First-principles data

HfO₄Sn in Pmmm by LDA (remark: doubtful: it includes the strain energy of another functional's geometry) -> formation energy -2.9 eV per atom
BaO₆SnSrZr in P4₂/m by GGA-PBE (remark: doubtful: it includes the strain energy of another functional's geometry) -> formation energy -2.8 eV per atom
tin monoxide in Pmn2₁ by SevenNet-l3i5 (machine-learned potential) (remark: doubtful: it includes the strain energy of another functional's geometry) -> formation energy -1.2 eV per atom; vs measured: SnO (P4/nmm): formation enthalpy = -68.4 kcal/mol (single crystal, 298 K)
NbSi₆Ta₂ in C222 by optB88-vdW (remark: doubtful: it includes the strain energy of another functional's geometry) -> formation energy -0.3 eV per atom